Calculated properties

clean monoclinic ZrO2(-111) surface, C atom (in C9H24HfN3; bonded to 3 H and C; one of 3 alike) of the adsorbed product of the step Hf(NEtMe)4 → Hf(NEtMe)3* + NEtMe*, θ = 0.75 nm⁻²; r2SCAN ΔSCF on r2SCAN+rVV10 geometries (remark: its lab check passed, but had no case like this; the product may have lower forms); core-level C 1s binding energy (from the vacuum level of the adsorbate-free surface, calibrated to one measured line) 289.96 eV
pristine W(110), reacted tricarbonyl(2,3-dimethylbutadiene)ruthenium (split into C8H10O2Ru (on W) and CO (on W)), θ = 0.88 nm⁻²; r2SCAN on r2SCAN+rVV10 geometries (remark: other products may be lower); work function with the adsorbate 4.29 eV
GaAs, B_i defect, q = +1, defect density 1×10²⁰ cm⁻³, RTA at 300 K, without phonon-carrier scattering; r2SCAN + T-matrix and Boltzmann transport (remark: this method missed its lab check on dopants that give free carriers; the defect's scattering is probably a little low); phonon frequency (below which 50% of the heat is carried) 1.3 THz; phonon mean free path (below which 50% of the heat is carried) 240 nm
Al2O3 on (0001) GaN, O atom (bonded to 3 Al at 1.75 to 2.05 Å; 2.9 Å from the defect's centre; 5.1 Å into the amorphous Al2O3 from the interface at the Ga face (0001) of GaN) at an O vacancy (charge 0; 3.6 Å into the amorphous Al2O3 from the interface at the Ga face (0001) of GaN) in a stack; HSE06 hybrid DFT (remark: one small model of the interface; the glass has partly ordered); intrinsic-atomic-orbital (IAO) charge of O (ground state) -0.91 e
gaseous HfH2F2, name: difluorodihydridohafnium; ωB97X-D3(BJ); Hirshfeld charge on the Hf atom 0.87 e; Hirshfeld charge on each H atom -0.18 e; Hirshfeld charge on each F atom -0.26 e
Re3N in P-6m2; TASK (remark: not checked against measurements); Fermi surface area summed over both spins 35.8 Å⁻²; mean Fermi velocity 7.09 ×10⁵ m/s; density of states at the Fermi level 0.396 states/(eV atom)
otherwise H-passivated Si(001)-2×1 surface, reaction SiH3CH3(g) → SiH3* + CH3* (dissociative adsorption; SiH3 goes to the Ge atom and CH3 to the Si atom) at neighbouring atoms of two dimers in one row (bare Si and bare Ge), in-plane supercell area 2.36 nm²; rev-vdW-DF2//r2SCAN+rVV10 (remark: not checked against measurements); adsorption energy before reaction (negative if bound) -0.67 eV; reaction energy (from the separated reactants to the product) -2.27 eV
non-crystalline Al3O3N, one H2 molecule, at the minimum-energy site of one simulation cell, centre 2.11 Å from the closest atom of the guest-free glass, closest contact H···Al = 2.10 Å; r2SCAN+rVV10 (remark: not checked against measurements; a learned potential made the glass; for the intact gas, which may also react with the glass); solution energy (from the free gas, negative if bound) 0.33 eV; zero-point correction to the solution energy 0.17 eV